DFT results

| formula | symmetry | system | functional | volume per atom [Å³/atom] |
|---|---|---|---|---|
| Cs2 F5 In1 | P4/mmm | biaxial ε_∥ = -1.5%, (001) plane | PBEsol | 22.5 |
| Mg3 S5 Se1 Zn3 | P1 | uniaxial [100] strain of -1.2% | r2SCAN | 21.5 |